P21/c Hf0.5Zr0.5O2 with 12.5% of the cations replaced by Ce, clamped to the polar phase's (111) plane at +2% biaxial strain, in its own lowest orientation, one quasi-random Hf14Zr14Ce4O64 cell / r2SCAN+rVV10 / effective coordination of Ce atoms: 6.6 / average bond length lav of Ce: 2.255 Å / effective coordination of Hf atoms: 6.7 / average bond length lav of Hf: 2.133 Å / effective coordination of Zr atoms: 6.6 / average bond length lav of Zr: 2.145 Å
Ce-doped polar orthorhombic HfO2 (Pca2₁) with Ce on 12.5% of cation sites, (001) film at 0% biaxial strain, one quasi-random Hf28Ce4O64 cell / r2SCAN+rVV10 / effective coordination of Ce atoms: 6.7 / average bond length lav of Ce: 2.268 Å / effective coordination of Hf atoms: 6.8 / average bond length lav of Hf: 2.136 Å / effective coordination of O atoms: 3.4 / average bond length lav of O: 2.146 Å
polar orthorhombic (Pca21) Hf0.5Zr0.5O2 with Ce on 6.25% of the cation sites, clamped to the polar phase's (111) plane at +3% biaxial strain, in its own lowest orientation, one quasi-random Hf15Zr15Ce2O64 cell / r2SCAN+rVV10 / effective coordination of Ce atoms: 6.6 / average bond length lav of Ce: 2.277 Å / effective coordination of Hf atoms: 6.5 / average bond length lav of Hf: 2.145 Å / effective coordination of Zr atoms: 6.4 / average bond length lav of Zr: 2.153 Å
non-polar orthorhombic (Pbcn) HfO2 with Ce on 6.25% of the cation sites, clamped to the polar phase's (001) plane at -2% biaxial strain, in its own lowest orientation, one quasi-random Hf30Ce2O64 cell / r2SCAN+rVV10 / effective coordination of Ce atoms: 5.8 / average bond length lav of Ce: 2.224 Å / effective coordination of Hf atoms: 5.8 / average bond length lav of Hf: 2.077 Å / effective coordination of O atoms: 2.9 / average bond length lav of O: 2.083 Å
Ce-doped tetragonal ZrO2 (P42/nmc) with 6.25% of the cation sites substituted, clamped to the polar phase's (111) plane at 0% biaxial strain, in its own lowest orientation, one quasi-random Zr30Ce2O64 cell / r2SCAN+rVV10 / effective coordination of Ce atoms: 7.5 / average bond length lav of Ce: 2.293 Å / effective coordination of Zr atoms: 6.6 / average bond length lav of Zr: 2.157 Å / effective coordination of O atoms: 3.3 / average bond length lav of O: 2.165 Å
polar orthorhombic (Pca21) ZrO2 with Ce on 12.5% of the cation sites, with the dopants filling adjacent cation planes in turn, normal to the polar phase's c axis, stress-free, Zr28Ce4O64 cell / r2SCAN+rVV10 / effective coordination of Ce atoms: 6.8 / average bond length lav of Ce: 2.271 Å / effective coordination of Zr atoms: 6.7 / average bond length lav of Zr: 2.150 Å / effective coordination of O atoms: 3.4 / average bond length lav of O: 2.160 Å
Ce-doped anatase TiO2 (2 Ce replacing Ti per 8 f.u.), one quasi-random cell, stress-free, space group P-1 / r2SCAN+rVV10 (remark: not checked against measurements; the anatase cell is partly reconstructed) / Ce-site ECoN: 6.4 / maximum displacement d_max of Ce from its ideal site: 0.73 Å / maximum displacement d_max of O from its ideal site: 1.24 Å
Ce:HfO2 in the antipolar Pbca phase, 12.5 cation% Ce, stress-free, one quasi-random Hf28Ce4O64 cell / r2SCAN+rVV10 / effective coordination of Ce atoms: 6.8 / average bond length lav of Ce: 2.265 Å / effective coordination of Hf atoms: 6.8 / average bond length lav of Hf: 2.139 Å / effective coordination of O atoms: 3.4 / average bond length lav of O: 2.148 Å
antipolar orthorhombic (Pbca) Hf0.5Zr0.5O2 with Ce on 37.5% of the cation sites, stress-free, one quasi-random Ce12Hf10Zr10O64 cell / r2SCAN+rVV10 / effective coordination of Ce atoms: 7.0 / average bond length lav of Ce: 2.290 Å / effective coordination of Hf atoms: 6.8 / average bond length lav of Hf: 2.150 Å / effective coordination of Zr atoms: 6.7 / average bond length lav of Zr: 2.159 Å
P21/c HfO2 with 9.38% of the cations replaced by Ce, stress-free, one quasi-random Hf29Ce3O64 cell / r2SCAN+rVV10 / effective coordination of Ce atoms: 6.7 / average bond length lav of Ce: 2.248 Å / effective coordination of Hf atoms: 6.7 / average bond length lav of Hf: 2.131 Å / effective coordination of O atoms: 3.4 / average bond length lav of O: 2.140 Å
Ce-doped tetragonal Hf0.5Zr0.5O2 (P42/nmc) with 9.38% of the cation sites substituted, stress-free, one quasi-random Zr15Hf14Ce3O64 cell / r2SCAN+rVV10 / effective coordination of Ce atoms: 7.7 / average bond length lav of Ce: 2.301 Å / effective coordination of Hf atoms: 6.5 / average bond length lav of Hf: 2.139 Å / effective coordination of Zr atoms: 6.8 / average bond length lav of Zr: 2.162 Å
Ce-doped tetragonal HfO2 (P42/nmc) with 37.5% of the cation sites substituted, stress-free, one quasi-random Hf20Ce12O64 cell / r2SCAN+rVV10 (remark: the tetragonal cell is distorted, and is tetragonal only on average) / effective coordination of Ce atoms: 7.5 / average bond length lav of Ce: 2.310 Å / effective coordination of Hf atoms: 6.6 / average bond length lav of Hf: 2.144 Å / effective coordination of O atoms: 3.4 / average bond length lav of O: 2.195 Å
perovskite (SrTiO3)_4 containing 1 substitutional Ce at Ti positions, stress-free, space group P1 / r2SCAN+rVV10 (remark: not checked against measurements) / Ce-site ECoN: 6 / maximum displacement d_max of Ce from its ideal site: 0.06 Å / mean distance between titanium and its coordinating neighbours: 1.933 Å / min. Ti bond length: 1.807 Å / Ti-site ECoN: 5.2 / maximum displacement d_max of Ti from its ideal site: 0.23 Å
Ce:ZrO2 in the antipolar Pbca phase, 25 cation% Ce, stress-free, one quasi-random Zr24Ce8O64 cell / r2SCAN+rVV10 / effective coordination of Ce atoms: 6.8 / average bond length lav of Ce: 2.277 Å / effective coordination of Zr atoms: 6.8 / average bond length lav of Zr: 2.158 Å / effective coordination of O atoms: 3.4 / average bond length lav of O: 2.180 Å
Ce-doped tetragonal ZrO2 (P42/nmc) with 6.25% of the cation sites substituted, stress-free, one quasi-random Zr30Ce2O64 cell / r2SCAN+rVV10 / effective coordination of Ce atoms: 7.6 / average bond length lav of Ce: 2.293 Å / effective coordination of Zr atoms: 6.7 / average bond length lav of Zr: 2.159 Å / effective coordination of O atoms: 3.4 / average bond length lav of O: 2.166 Å
tetragonal (P42/nmc) ZrO2 with Ce on 9.38% of the cation sites, stress-free, one quasi-random Zr29Ce3O64 cell / r2SCAN+rVV10 / effective coordination of Ce atoms: 7.7 / average bond length lav of Ce: 2.301 Å / effective coordination of Zr atoms: 6.7 / average bond length lav of Zr: 2.159 Å / effective coordination of O atoms: 3.4 / average bond length lav of O: 2.172 Å
monoclinic (P21/c) ZrO2 with Ce on 3.12% of the cation sites, stress-free, one quasi-random Zr31CeO64 cell / r2SCAN+rVV10 / effective coordination of Ce atoms: 6.7 / average bond length lav of Ce: 2.251 Å / effective coordination of Zr atoms: 6.7 / average bond length lav of Zr: 2.144 Å / effective coordination of O atoms: 3.4 / average bond length lav of O: 2.147 Å
Ce-doped polar orthorhombic ZrO2 (Pca2₁) with Ce on 12.5% of cation sites, stress-free, one quasi-random Zr28Ce4O64 cell / r2SCAN+rVV10 / effective coordination of Ce atoms: 6.8 / average bond length lav of Ce: 2.272 Å / effective coordination of Zr atoms: 6.7 / average bond length lav of Zr: 2.150 Å / effective coordination of O atoms: 3.4 / average bond length lav of O: 2.160 Å
polar orthorhombic (Pca2_1) Hf0.5Zr0.5O2, Al on 6.25% of cation sites, Ce on 3.12% of cation sites, compensating O vacancies on 1.56% of O sites, stress-free, one quasi-random Zr15Hf14Al2CeO63 cell / r2SCAN+rVV10 / effective coordination of Ce atoms: 5.8 / average bond length lav of Ce: 2.240 Å / effective coordination of O atoms: 3.3 / average bond length lav of O: 2.119 Å
Ce:Hf0.25Zr0.75O2 in the antipolar Pbca phase, 3.12 cation% Ce, stress-free, one quasi-random Zr24Hf7CeO64 cell / r2SCAN+rVV10 / effective coordination of Ce atoms: 6.8 / average bond length lav of Ce: 2.262 Å / effective coordination of Zr atoms: 6.8 / average bond length lav of Zr: 2.150 Å / effective coordination of Hf atoms: 6.9 / average bond length lav of Hf: 2.138 Å
Ce-doped polar orthorhombic Hf0.5Zr0.5O2 (Pca2₁) with Ce on 18.8% of cation sites, stress-free, one quasi-random Hf13Zr13Ce6O64 cell / r2SCAN+rVV10 / effective coordination of Ce atoms: 6.8 / average bond length lav of Ce: 2.273 Å / effective coordination of Hf atoms: 6.7 / average bond length lav of Hf: 2.139 Å / effective coordination of Zr atoms: 6.7 / average bond length lav of Zr: 2.151 Å